When perovskite CaTiO3:Pb (6 Pb_Ca per 8 f.u.) (single quasirandom supercell optimized at zero stress, Pmm2, pseudocubic axes ordered a ≤ b ≤ c) is calculated with PBEsol on r2SCAN+rVV10 geometries (remark: not checked against measurements; functionals give different forms of the perovskite cell), the average Born effective charge of Pb along the a axis is 3.49 e, the mean Born charge of lead in the b direction is 3.72 e, the Born effective charge along c averaged over all Pb ions is 3.37 e, the average Born effective charge of Ca along the a axis is 2.80 e, the mean Born charge of calcium in the b direction is 2.51 e and the Born effective charge along c averaged over all Ca ions is 2.79 e.